Calculated properties

Compound, System, Theory, Remark, "Log10 of the equilibrium fractional coverage by the intact molecule, ignoring reactions (250 °C)"
"methyl-terminated amorphous SiO2 with residual OH (2.8 Si-CH3 and 1.4 OH per nm²), a model of SiOCH", "bis(ethylcyclopentadienyl)ruthenium adsorbed on a full inhibitor layer of octylphosphonic acid (bound by OctPO3H2 + OH* → PC8H18O3* + H2O; 0.7 per nm²), 1.45 nm² slab cell, gas phase at 10 Pa", transition-state theory on ωB97M-V//r²SCAN+rVV10, not checked against measurements; one patch of a glass that a learned potential made; the slab may have a lower form; with estimated vibrations, -5.3